Computed values

| Compound | Theory | Minimum adsorbate–surface Cl–Ir distance [Å] |
|---|---|---|
| atomic Cl adsorbed on Ir(111) | rev-vdW-DF2 | 2.49 |